Calculated properties

According to DFT-r2SCAN, WPt3Ni (C2/c, monoclinic) has a formation energy of -0.2 eV per atom.

At the HSE12s level, a thin film exposing the (110) face of Zr3Ti2Zn (≈9 Å thick, Ti → Mn substitution at the outermost Ti sites) shows a calculated band gap of 0.0 eV.

At the MACE-MPA-0+D3(BJ) (machine-learned potential) level, ordered GaP0.6As0.4(100) surface (Imm2, orthorhombic) (film thickness 3.9 Å) shows a surface energy of 0.9 J/m².

At the DFT-PBEsol level, Ti2MoAl3 (Cmmm, orthorhombic) shows a calculated band gap of 0.0 eV.